DFT results

When Li2Ni3Al7 (No. 164) is calculated with DFT (PBE), the ΔH_f is -0.4 eV per atom.
When Fe2(BO3)(CO3) (R32) is calculated with DFT (r2SCAN), the ΔH_f is -1.8 eV per atom.
When Cu2MnO3 (No. 36) is calculated with DFT (r2SCAN), the ΔH_f is -1.1 eV per atom.
When RaPdF4 (No. 36) is calculated with DFT (r2SCAN), the ΔH_f is -2.8 eV per atom.
When TaReB3 (No. 63) is calculated with DFT (PBE), the ΔH_f is -0.5 eV per atom.
We ran DFT (r2SCAN) on Fe4B (P4/mbm) and found that its ΔH_f is 0.0 eV per atom.
When PdI4Cl2 (No. 109) is calculated with DFT (PBE), the ΔH_f is -0.2 eV per atom.
When LiAlSiS4 (No. 7) is calculated with r2SCAN+rVV10, the ΔH_f is -1.1 eV per atom.